When monoclinic Pt$_{2}$CuAl in P2/m, #10 (+2% uniaxial strain along [001]) is calculated with r²SCAN, the DOS near E$_{F}$ (about ±0.2 eV) is 0.447 states/eV per atom, the mean magnitude of the group velocity on the Fermi surface is 5.536 10⁵ m/s, the total energy per atom referenced to zero strain is 2.153 meV atom⁻¹ and the tension-positive uniaxial stress is 2.603 GPa.

When Ba4Sr6PdAu in Pmmm is calculated with MACE-MPA-0 (machine-learned potential), the cell volume per atom is 51 Å3/atom.

We ran r²SCAN on tetragonal Rb$_{4}$NaAgLi$_{2}$Te$_{4}$ in I$\bar{4}$2m, #121 and found that its modulus of rigidity (Hill average) is 10.22 GPa, its E$_{VRH}$ is 26.20 GPa, its elastic constant C$_{11}$ is 37.83 GPa, its elastic constant C$_{12}$ is 7.86 GPa and its elastic constant C$_{13}$ is 14.68 GPa.

When cubic V$_{3}$NiN in Pm$\bar{3}$m, #221 is calculated with MACE-MPA-0 (machine-learned potential), the modulus of rigidity (Hill average) is 92.38 GPa, the E$_{VRH}$ is 244.6 GPa, the elastic constant C$_{11}$ is 408.3 GPa, the elastic constant C$_{12}$ is 142.9 GPa, the elastic constant C$_{44}$ is 72.25 GPa and the ν$_{VRH}$ is 0.324.

When cubic cesium hexafluoroscandate in Fm$\bar{3}$m, #225 is calculated with HSE06+SOC, the calculated energy band gap is 8.3 eV.

When C6H10N4O in P-1 (at 0.5 GPa) is calculated with r2SCAN+D3(BJ), the calculated lowest direct bandgap is 4.298 eV.

When tetragonal Au$_{5}$Zn$_{3}$ in P4/mmm, #123 (+0.5% biaxial strain in the (001) plane) is calculated with PET-MAD-S 1.6 (machine-learned potential), the total energy per atom referenced to zero strain is 0.127 meV atom⁻¹ and the mean in-plane stress (negative in compression) is 0.255 GPa.

We ran PET-OMat-S+D3(BJ) (machine-learned potential) on triclinic BiTe$_{2}$Cl$_{4}$ in P$\bar{1}$, #2 and found that its cell volume per atom is 33 Å3/atom.

We ran optB88-vdW on monoclinic Ba$_{3}$Zn$_{2}$Sn$_{4}$ in C2/m, #12 (-1% biaxial strain in the (001) plane) and found that its DOS near E$_{F}$ (about ±0.2 eV) is 0.263 states/eV per atom.

When rhombohedral Ca$_{2}$RuAuO$_{6}$ in R3, #146 is calculated with MACE-MPA-0 (machine-learned potential), the wavenumber of the lowest-lying optical phonon at the Brillouin zone centre (negative if imaginary) is 75.68 1/cm.

We ran r2SCAN+D3(BJ) on orthorhombic TiPtO$_{4}$ in Imm2, #44 and found that its strong-absorption edge at α = 10 × 10⁴ cm⁻¹ is 2.237 eV, its 589 nm reflectivity is 29.86 %, its optical constant n at 589 nm is 3.369, its extinction coefficient k at 589 nm is 0.355, its optical constant n at 193 nm is 1.979 and its extinction coefficient k at 193 nm is 1.847.

When monoclinic Ba$_{2}$TiO$_{2}$S$_{2}$ in P2$_{1}$/m, #11 is calculated with r²SCAN, the formation energy per atom is -2.8 eV/atom.